Computed values

Crystal & Symmetry & System & Functional & Remark & Result \\
\hline
TiMoGe & P-62m & - & PET-OMat-S (machine-learned potential) & - & incompressibility 169 GPa \\
monoclinic SnPbSeTe & #11 & (100) in-plane biaxial strain of -1.2% & DFT (LDA) & doubtful & energy difference ΔE with respect to the unstrained lattice 2.744 meV/atom \\